HIrS2 (P3m1)
functional: PET-OMat-S (machine-learned potential)
bulk modulus: 37 GPa

OSc6Zn2 (Fm-3m)
functional: MACE-MPA-0 (machine-learned potential)
bulk modulus: 73 GPa